r2SCAN predicts that Sc<sub>2</sub>Pb (P6<sub>3</sub>/mmc, #194) (with the lattice vectors of Sc<sub>2</sub>Sn) (remark: without LO-TO splitting) has a top zone-centre optical mode of 236 cm-1.
r2SCAN predicts that brownmillerite-type Ca<sub>2</sub>Al<sub>2</sub>O<sub>5</sub> (remark: without LO-TO splitting) has a top zone-centre optical mode of 825 cm-1.
PBEsol gives LiZn<sub>2</sub>GaS<sub>4</sub> (I-42m, #121) (at 10 GPa) (remark: without LO-TO splitting) a top zone-centre optical mode of 528 cm-1.
MACE-MPA-0+D3(BJ) (machine-learned potential) predicts that ZnIn<sub>2</sub>SiN<sub>4</sub> (I-42m, #121) (remark: without LO-TO splitting) has a top zone-centre optical mode of 756 cm-1.
r2SCAN predicts that chalcopyrite CuGaSe<sub>2</sub> (I-42d, #122) (remark: without LO-TO splitting) has a top zone-centre optical mode of 245 cm-1. Experiment gives CuGaSe2 (I-42d) a highest zone-centre phonon of 273 cm⁻¹ (chalcopyrite, single crystal, E mode, Raman).
HSE06 predicts that VGe<sub>2</sub> (I4/mmm, #139) (strained +1.8% in shear between [001] and [110]) (remark: without LO-TO splitting) has a top zone-centre optical mode of 258 cm-1.
PET-OMat-S (machine-learned potential) predicts that BaZn<sub>2</sub>Si<sub>2</sub> (P-3m1, #164) (remark: without LO-TO splitting) has a top zone-centre optical mode of 275 cm-1.
PBEsol gives Ti<sub>2</sub>Li (I4/mmm, #139) (with the lattice vectors of Ti<sub>2</sub>Ag) (remark: without LO-TO splitting) a top zone-centre optical mode of 401 cm-1.
r2SCAN predicts that Pt2Pd3 (I4/mmm) (+1% biaxial strain in the (110) plane) (remark: without LO-TO splitting) has a top zone-centre optical mode of 199 cm-1.
PBEsol predicts that CaCd<sub>2</sub>Sb<sub>2</sub> (P-3m1, #164) (at 8 GPa) (remark: without LO-TO splitting) has a top zone-centre optical mode of 205 cm-1.
r2SCAN predicts that Nb2Mo3 (I4/mmm) (remark: without LO-TO splitting) has a top zone-centre optical mode of 259 cm-1.
SevenNet-l3i5+D3(BJ) (machine-learned potential) gives VF<sub>5</sub> (P4/n, #85) (at 1.5 GPa) (remark: without LO-TO splitting) a top zone-centre optical mode of 767 cm-1.
SevenNet-0 (machine-learned potential) gives SrRh<sub>2</sub>B<sub>2</sub>N (I4/mmm, #139) (remark: without LO-TO splitting) a top zone-centre optical mode of 786 cm-1.
r2SCAN gives RuPb2 (I4/mcm) (at 3 GPa) (remark: without LO-TO splitting) a top zone-centre optical mode of 186 cm-1.
LDA predicts that Ga<sub>2</sub>TeSe (P-6m2, #187) (remark: without LO-TO splitting) has a top zone-centre optical mode of 299 cm-1.
r2SCAN gives Si4GeSn3 (Pmm2) (remark: without LO-TO splitting) a top zone-centre optical mode of 429 cm-1.
r2SCAN gives In<sub>3</sub>BP<sub>4</sub> (Pmm2, #25) (remark: without LO-TO splitting) a top zone-centre optical mode of 643 cm-1.
PBEsol gives ZrPt<sub>2</sub>Zn (P4/mmm, #123) (remark: without LO-TO splitting) a top zone-centre optical mode of 213 cm-1.
PET-OMat-S (machine-learned potential) gives LaCuSi (P6<sub>3</sub>/mmc, #194) (uniaxially strained by -3% along [11-20]) (remark: without LO-TO splitting) a top zone-centre optical mode of 297 cm-1.
r2SCAN+D3(BJ)-ATM gives BiTaO4 (I41/a) (remark: without LO-TO splitting) a top zone-centre optical mode of 810 cm-1.
HSE06 gives SrPbP (P4/nmm, #129) (remark: without LO-TO splitting) a top zone-centre optical mode of 330 cm-1.
MACE-MPA-0+D3(BJ) (machine-learned potential) gives Lu2InBiO6 (R3) (remark: without LO-TO splitting) a top zone-centre optical mode of 598 cm-1.
PBEsol gives Cu<sub>2</sub>HgPbS<sub>4</sub> (I-42m, #121) (at 2 GPa) (remark: without LO-TO splitting) a top zone-centre optical mode of 305 cm-1.
HSE06 gives MoZn2Al (P4/mmm) (+3% shear strain between [100] and [001]) (remark: without LO-TO splitting) a top zone-centre optical mode of 336 cm-1.